According to GGA-PBEsol, ZrHf3O8 (P-4m2) has a lowest zone-centre optic mode frequency (negative when imaginary) of 38.80 cm⁻¹, a direction-averaged optical dielectric constant of 5.249, a directionally averaged long-wavelength refractive index of 2.291 and a Δn (ne − no) of -0.110.
According to GGA-PBEsol, Cu2ScLaO4 (P-3m1) has a lowest zone-centre optic mode frequency (negative when imaginary) of 35.68 cm⁻¹.
At the GGA-PBEsol level, BAl3P2As2 (Cmm2) shows a lowest zone-centre optic mode frequency (negative when imaginary) of 108.4 cm⁻¹.
At the EAM (force field) level, Cu2Pt2Co3 (C2/m) shows a lowest zone-centre optic mode frequency (negative when imaginary) of 62.11 cm⁻¹.
According to PET-OMat-S (machine-learned potential), CoFe7 (Fm-3m) has a lowest zone-centre optic mode frequency (negative when imaginary) of 122.2 cm⁻¹.
At the PET-OMat-S (machine-learned potential) level, Pd5Pt2Co3 (P4/mmm) shows a lowest zone-centre optic mode frequency (negative when imaginary) of 44.36 cm⁻¹.
According to MACE-MPA-0 (machine-learned potential), AlZnNiSc (F-43m) has a lowest zone-centre optic mode frequency (negative when imaginary) of 92.04 cm⁻¹.
At the PET-OMat-S (machine-learned potential) level, BaSrIrZn6 (P3m1) (remark: doubtful: it relaxed to a cell whose proportions differ from the given one's by over 8%) shows a lowest zone-centre optic mode frequency (negative when imaginary) of 35.38 cm⁻¹.